- orthorhombic VMoP2 in Pmm2, periodic 1/1 multilayer: PBEsol+DMFT calculated band gap 0.0 eV